Simulation summary

Calculations on CdSnSb2 (P-4m2) with PBEsol, at 300 K with vibrations yield a volume at 300 K with vibrations by PBEsol of 34.42 Å³ per atom.